| crystal | symmetry | case | theory | remark | result | experimental value |
|---|---|---|---|---|---|---|
| orthorhombic AgHg (001) surface | Pmma, orthorhombic | - | DFT-r2SCAN | - | γ_surf 0.5 J/m2 | - |
| chabazite-type SiGeO4 with 10 bridging CH2 groups | - | - | PBE perturbation theory for the electronic part and Born charges, with r2SCAN-D4 force constants | - | ε(0) 3.67 | - |
| {Ca10Lu1Y1}[Al3Sc3Mg2](Si12)O48:Ce | - | - | DFT-PBEsol | - | host lattice parameter 12.025 Å | - |
| monoclinic Ba2Pd2Zn (31-1) surface | C2/c, monoclinic | - | DFT-r2SCAN | - | vacuum work function 2.4 eV | - |
| monoclinic Th2TlC2Te2 | P2_1/c, monoclinic | - | r2SCAN+rVV10 | - | ΔHf -0.8 eV/atom | - |
| orthorhombic NiRh2Sb2Te4 | Pmn2_1, orthorhombic | - | DFT-r2SCAN | - | ΔHf -0.4 eV/atom | - |
| half-Heusler HoNiSb (100) surface | - | - | learned potential, on a structure that it relaxed and DFT didn't | - | C adsorption energy from a machine-learned potential (structure relaxed with the same potential) 3.65 eV; adsorption energy E_ads of CH3 (structure optimized and energy computed with a machine-learning interatomic potential) 0.25 eV; difference in adsorption energies (C minus CH3) from geometry optimisation with a machine-learned force field 3.39 eV | - |
| Li3HoCl6 | P321 | - | r2SCAN+rVV10 | - | density ρ 3.17 g/cc; energy above the lowest-energy combination of other phases 7 meV/atom | - |
| cubic LiPbF3 (100) surface | Pm-3m, cubic | - | DFT-r2SCAN | perhaps lowered by a distortion | γ_surf 0.4 J/m2 | - |
| K2ZrF6 | C2/c | - | DFT-r2SCAN | - | density ρ 3.64 g/cc; energy above the lowest-energy combination of other phases -12 meV/atom; E_coh per atom 5.10 eV/atom | density 3.58 g/cm³ (293 K) |
| monoclinic MgAu9 (001) surface | P2/m, monoclinic | - | DFT-r2SCAN | - | γ_surf 0.9 J/m2 | - |
| hexagonal Y2B2Cl | P-6m2, hexagonal | face: (0 0 1) | a learned potential, on slabs that it relaxed and DFT didn't | - | area-weighted surface energy of the Wulff shape (MLIP-relaxed slabs, no DFT relaxation) 1.14 J/m2; percentage area of the dominant form in the equilibrium habit, from slabs optimised with a machine-learned interatomic potential and not DFT 35 %; Wulff shape flatness (MLIP-relaxed slabs, no DFT relaxation) 1.79; elongation of the Wulff polyhedron based on surface slabs relaxed by a machine-learned force field instead of DFT 1; ECS sphericity from MLFF-relaxed slabs without DFT relaxation 0.91; A({001})/A_total in the Wulff construction (slabs relaxed by MLIP only, not DFT) 35 % | - |